First-principles data

Task: estimate the GGA-PBEsol result for the (010) facet of K2HgTe2 (potassium mercury telluride) in C2/m, no. 12 (14.1 Å film).
Answer: specific surface energy 0.13 J/m2

Q: What does GGA-PBEsol give for the (11-20) facet of Cu2AsCl in P3m1, no. 156 (5.0 Å film)?
A: The specific surface energy is 0.22 J/m2.

Q: What does MS-B86bl give for the (100) facet of CdHg2S3 (cadmium mercury sulfide) in Imm2, no. 44 (10.4 Å film) (remark: doubtful: it includes the strain energy of another functional's geometry)?
A: The specific surface energy is 0.15 J/m2.

Q: What does DFT-LDA give for the (100) facet of GaIn5As2Sb4 in C2, no. 5 (20.1 Å film) (remark: doubtful: it includes the strain energy of another functional's geometry)?
A: The specific surface energy is 0.56 J/m2.

Task: estimate the GGA-PBEsol result for the (101) facet of NbRh intermetallic in P4/mmm, no. 123 (4.6 Å film) (remark: doubtful: the cells may differ in a second way, such as a distortion that only some of them made, so their differences needn't come from the stated change).
Answer: specific surface energy 2.33 J/m2

Task: estimate the GGA-PBEsol result for the (11-20) facet of HgCd2Se2Te in P3m1, no. 156 (8.8 Å film).
Answer: specific surface energy 0.24 J/m2

Task: estimate the GGA-PBEsol result for the (110) surface of Ti3Ir in Fm-3m (8.8 Å film).
Answer: specific surface energy 2.22 J/m2

Task: estimate the PET-OMAD-S (machine-learned potential) result for the (100) facet of Pd5Au2Te (palladium gold telluride) in I4/mmm, no. 139 (6.1 Å film).
Answer: specific surface energy 1.32 J/m2